Simulation summary

tetragonal Cu3SrO4 (space group #123) by HSE -> calculated energy gap 2.00 eV
BaPbO3 (space group Imma) by GGA-PBE -> ΔH_f -1.68 eV per atom
orthorhombic HfSr4N4 (space group #63), ISPIN = 1 by GGA-PBE -> ρ 5.41 g/cm3, energy of cohesion 4.53 eV per atom
rhombohedral ordered SrSe0.5S0.5 (space group #166) by DD-RSH-CAM with spin-orbit coupling -> calculated DD-RSH-CAM minimum direct gap minus fundamental gap 0.63 eV
tetragonal Ir7Ta (space group #123) by r²SCAN -> ΔH_f -0.31 eV per atom
CdRh2Se4 (space group Fd-3m) by r²SCAN -> cell volume per atom 21.9 Å³/atom
cubic AuPtLu (space group #216) by GGA-PBE -> ρ 13.44 g/cm3, formation energy with respect to competing phases 399 meV per atom, energy of cohesion 4.83 eV per atom, total density of states (TDOS) at E_F 0.30 per eV per atom
orthorhombic Cu2Tl2SiSe4 (space group #72) by r²SCAN+rVV10 -> cell volume per atom 23.1 Å³/atom
W2IrB2 (space group Immm) by r²SCAN -> ρ 17.09 g/cm3, formation energy with respect to competing phases 56 meV per atom, energy of cohesion 7.41 eV per atom, total density of states (TDOS) at E_F 0.36 per eV per atom
orthorhombic FeMn2VB (space group #63) by r²SCAN -> calculated energy gap 0.00 eV
orthorhombic CrMn2TlO6 (space group #63) by r²SCAN+rVV10 (remark: the magnetic order is undecided) -> net magnetic moment μ 0.00 Bohr magnetons per atom
LiMgCu (space group Pnma) by r²SCAN -> ρ 3.41 g/cm3, energy of cohesion 2.42 eV per atom, total density of states (TDOS) at E_F 0.333 per eV per atom